Task: estimate the DFT-PBEsol result for Mn$_{2}$Ir$_{5}$Rh$_{5}$ in Pmmm, orthorhombic (shear strain of +3% between the [010] and [100] directions).
Answer: DOS within ~0.4 eV of E$_{F}$ 1.037 states/eV per atom, DOS spin polarization near E$_{F}$ 22.17 %, largest atomic spin magnetic moment 2.542 μ_B, energy relative to the unstrained structure 8.988 meV per atom and τ 7.035 GPa

Q: What does DFT (LDA) give for Cu$_{9}$Hg$_{2}$Ge in P4/mmm, tetragonal (constrained to the Cu$_{9}$Zn$_{2}$Ge lattice)?
A: The DOS within ~0.4 eV of E$_{F}$ is 0.251 states/eV per atom.